First-principles data

YAu (space group Cmcm)
functional: r²SCAN
magnetic moment: 0.00 μB/atom

Cu3PS4 (space group Pmn21)
functional: HSE06
magnetic moment: 0.00 μB/atom

CaMgO₂ (space group Pmmn)
functional: r²SCAN
magnetic moment: 0.00 μB/atom

Sr2PdGa (space group R3m)
functional: r2SCAN+rVV10
magnetic moment: 0.00 μB/atom

BaPbHf₂O₆ (space group R3)
functional: HSE06
magnetic moment: 0.00 μB/atom

Mg₃TeSe₂ (space group C2/c)
functional: r²SCAN
magnetic moment: 0.00 μB/atom

Ti₃Rh₂In₃ (space group P6̄2m)
functional: r²SCAN
magnetic moment: 0.00 μB/atom

shcherbinaite (V₂O₅)
functional: r2SCAN+U
magnetic moment: 0.00 μB/atom

Pt₃Bi₂S₂ (space group I2₁3)
functional: HSEsol
magnetic moment: 0.00 μB/atom

SrRh₃Si₂ (space group Imma)
functional: r²SCAN
magnetic moment: 0.00 μB/atom

CdZn₂S₃ (space group Cmc2₁)
functional: r²SCAN
magnetic moment: 0.00 μB/atom

BaBi2 (space group Cmcm)
functional: r2SCAN+rVV10
magnetic moment: 0.00 μB/atom